Calculated properties

| Compound | Symmetry | Case | Theory | Remark | Result | experiment |
|---|---|---|---|---|---|---|
| Lu-Pt-In-Sn compound Lu3Pt3In2Sn | #38 | - | r2SCAN meta-GGA | - | density 12.97 g/cm³; mean distance to the nearest neighbour 2.834 Å; lattice constant a 3.690 Å; lattice constant b 13.21 Å; lattice constant c 7.656 Å; mean distance from Sn to its 4 nearest neighbours 2.768 Å | - |
| antiperovskite Ca3SnO | - | - | PBEsol+D3 | doubtful | longitudinal speed of sound in a polycrystal 5.821 km/s; transverse speed of sound in a polycrystal 3.653 km/s; elastic Debye temperature 431.5 K | - |
| indium gallium aluminum arsenide In2GaAlAs4 | #25 | neutral indium-on-aluminum antisite defect (InAl), supercell of 32 atoms | DFT (PBE) | - | mean outward shift of the defect site's first shell of neighbours 0.145 Å; largest shift of a host atom 0.146 Å | - |
| Hf4CN3 | #221 | boron atom occupying a carbon lattice site (BC), on 1 of 4 sublattice sites | r2SCAN meta-GGA | - | substitution energy 0.74 eV | - |
| SiGe | #1 | - | r2SCAN meta-GGA | - | calculated widest gap near the Fermi level 0.758 eV; calculated gap between filled and empty levels 0.758 eV | Si0.5Ge0.5 (alloy, amorphous): optical gap 1.45 eV (film, hydrogenated a-Si,Ge:H, about 50 at.% Ge, glow discharge, Tauc plot) |
| Co3NiSiGe | #6 | - | DFT (PBE) | - | density of states within about 0.4 eV of the Fermi level 0.851 states/eV per atom; spin polarisation near the Fermi level -26.85 %; largest spin moment on one atom 0.774 μB | - |
| Sb2Ge3O9 | - | sheet | WC | - | electron affinity 2.26 eV | - |
| GeBi2S2Te2 | #160 | ultrathin sheet, 1L nanosheet | r2SCAN+rVV10 | - | calculated band gap 0.99 eV | - |
| SnSi4C5 | #156 | gallium atom occupying a silicon lattice site (GaSi) (site 3 of 4), on 1 of 12 sublattice sites | DFT (PBE) | doubtful: it includes the strain energy of another functional's geometry | substitution energy 1.96 eV | - |
| Cd4TeSe2S | #111 | - | DFT (PBEsol) | - | mean electron mass 0.05 m_e | - |
| zinc-blende GaAs | F-43m | (110) surface, 12.1 Å film | vdW-DF-C09 | - | electron affinity 3.92 eV | electron affinity 4.07 eV (single crystal, (110) face, photoelectric threshold minus gap) |
| MgTe | Fm-3m | (001) surface, 9.0 Å film | PBE+D3 | doubtful: it includes the strain energy of another functional's geometry | surface energy 0.47 J/m2 | - |
| epsilon-Ti2N | P42/mnm | (100) surface, 4.9 Å film | DFT (PBE) | doubtful: it includes the strain energy of another functional's geometry | surface energy 2.61 J/m2 | - |
| Ti2S3Se | Cm | sheet, 2 layers | PBE+rVV10L | doubtful | ionization energy 6.08 eV | - |
| Ni-Cu-Al compound NiCuAl2 | #123 | - | MACE-MPA-0 (machine-learned potential) | - | shear modulus (Hill average) 50.85 GPa; Young's modulus (Hill average) 136.8 GPa; elastic constant C11 182.0 GPa; elastic constant C12 128.7 GPa; elastic constant C13 136.2 GPa; elastic constant C33 162.5 GPa | - |
| Au2As2P | #12 | - | DFT (PBEsol) | - | volume 20.9 Å³/atom | - |